DFT results

Ti$_{2}$Sc$_{3}$Ge$_{3}$(0001) surface (P6$_{3}$/mcm); r2SCAN; WF: 3.24 eV
beta-Mo$_{2}$HfO$_{8}$(1 1 0) surface; r2SCAN; ionization energy: 9.23 eV
Hg$_{4}$TeS$_{3}$ (Pmn2$_{1}$), neutral Hg-site vacancy (V$_{\mathrm{Hg}}$); r²SCAN+rVV10; net magnetic moment of the vacancy supercell relative to the pristine supercell: 0.00 μB
orthorhombic TaNaO$_{3}$ (Pnma), element: Na; r²SCAN, harmonic; softest optical mode frequency at the Γ point (r2SCAN, negative for an unstable mode): 57 1/cm; ω$_{max}$(Γ) (r2SCAN, no LO-TO splitting): 948 1/cm; lowest cell-doubling phonon frequency (r2SCAN, negative if imaginary): 44 1/cm; r²SCAN minimum phonon frequency (negative if imaginary, otherwise set to 0): 0 1/cm; max. phonon freq. (r2SCAN): 948 1/cm; centre of gravity of the r²SCAN vibrational density of states: 326 1/cm
La$_{3}$SiN$_{4}$ (I4/mcm), interstitial He atom (He$_{\mathrm{i}}$); r2SCAN; binding energy of an extra helium atom to the host lattice: -1.00 eV; excess volume of the cell with one added He atom over the pristine cell: 3.3 Å3; change in total magnetization of the cell upon insertion of one He atom: 0.00 μB
RbLa2ThSb2Te2 (R-3m); r²SCAN+rVV10; bulk modulus B$_{0}$: 43 GPa
Mn$_{8}$BeCa$_{7}$Te$_{8}$O$_{48}$(0 1 1) surface (P1); r²SCAN+U; surface energy: 1.03 J m⁻²
C1b PtMnSb(1 1 1) surface; r2SCAN; surface energy: 1.11 J m⁻²
Au$_{3}$Cu$_{4}$PbO$_{12}$ (Im$\bar{3}$); HSE06; magnetic moment per atom: 0.05 μ_B/atom
FeCo2Ni (P4/mmm), dilute Cu solute; r2SCAN; solution energy of Cu: 0.32 eV; Cu dissolution enthalpy under solute-saturated conditions: 0.32 eV; ΔV per Cu atom: 1.1 Å3; excess of the dissolution enthalpy at saturation over its element-referenced value: 0.00 eV
rock-salt HfN (Fm-3m), (100) surface; RPBE (remark: on (100), next to Hf); dissociative adsorption barrier of gas-phase H$_{2}$ (RPBE): 0.48 eV; H$_{2}$ dissociation TS energy (RPBE): 0.48 eV
GaTe(0001) surface (R3m); r2SCAN; surface energy: 0.03 J m⁻²
Zr$_{16}$CuCN$_{14}$ (P3m1), ISPIN = 1; r2SCAN; ρ$_{calc}$: 7.20 g cm⁻³; cohesive energy of the solid: 7.00 eV atom⁻¹; density of states at the Fermi level: 0.263 per eV per atom
Mg$_{8}$Bi$_{2}$O$_{11}$ (C2); r²SCAN+U; modulus of elasticity in shear: 71 GPa; tensile modulus: 170 GPa
Ti$_{2}$MgN$_{3}$ (C2/m); r2SCAN; theoretical bandgap: 0.00 eV
β-InTlS$_{2}$; r²SCAN+rVV10; bulk modulus B$_{0}$: 25 GPa
Ho3CuGeS7 (P63); r2SCAN; heat of formation: -1.67 eV atom⁻¹
V$_{2}$PbO$_{7}$ (Pa$\bar{3}$); r²SCAN+U; heat of formation: -1.90 eV atom⁻¹
AgMnF6 (P-1); r²SCAN+U; bulk modulus B$_{0}$: 34 GPa
ReMo$_{6}$Nb$_{11}$O$_{48}$ (P1); HSE06; theoretical E$_{g}$ (with SOC): 1.23 eV; ρ$_{calc}$: 4.61 g cm⁻³; energy relative to competing phases: 21 meV per atom
YCu3Ti4O12 (Im-3); r2SCAN; modulus of elasticity in shear: 114 GPa; tensile modulus: 293 GPa
Ca(OH)2 (P-3m1); the RPA on parting layers (on PBEsol's orbitals, with r²SCAN+rVV10's spacing and relaxation); E$_{exf}$ (RPA): 16.6 meV Å⁻²
anti-bixbyite Zn$_{3}$N$_{2}$; r2SCAN; elongation of the Wulff shape: 1; flatness of the minimum-surface-energy crystal shape: 1; percentage of total facet area from the dominant form in the equilibrium morphology: 93 %; average surface energy of the equilibrium crystal shape: 0.88 J m⁻²; formation energy of a 5 nm nanoparticle: 0.057 eV atom⁻¹; sphericity (Wulff construction): 0.88
U$_{2}$Sr$_{4}$O$_{9}$ (P2$_{1}$/c); r²SCAN+U; free energy of adsorption ΔG$_{ads}$ of OH: -0.66 eV; overpotential for the oxygen evolution reaction (OER): 1.56 V; reaction Gibbs energy ΔG of the OH-to-O step: 0.56 eV; absolute deviation of ΔG_O − ΔG_OH from 1.6 eV: 1.04 eV
AgMg2AlTe4 (I-42m), Li on Mg's site; derived from HSE06, and from the study of a defect (r²SCAN+rVV10, against HSE06's band edges, with one trapped carrier's self-interaction removed); impurity acceptor level depth, measured from the closest band edge: 0.41 eV
Au$_{3}$CuTi$_{4}$ (P4mm); r2SCAN; magnetic moment per atom: 0.00 μ_B/atom
SnZn$_{2}$O$_{4}$ (R$\bar{3}$); HSE06; volume per atom: 13.1 Å3/atom
MgZnC$_{2}$N$_{4}$(1 1 0) surface (I2$_{1}$2$_{1}$2$_{1}$); r2SCAN; ionization energy: 6.52 eV
MoY$_{2}$O$_{6}$ (C2/c); r2SCAN; magnetic moment per atom: 0.00 μ_B/atom
Rb2LiCuMg2Te4 (C222); HSE06; theoretical bandgap: 3.02 eV
TiCs$_{2}$Te$_{3}$ (C2/m); r²SCAN+rVV10; ρ$_{calc}$: 4.28 g cm⁻³; energy relative to competing phases: 22 meV per atom; cohesive energy of the solid: 3.46 eV atom⁻¹
V$_{2}$ZnO$_{6}$ (C2/c); r²SCAN+U; ρ$_{calc}$: 3.19 g cm⁻³; energy relative to competing phases: 17 meV per atom [experimental value: V2ZnO6 (C2): density 4350 kg/m³]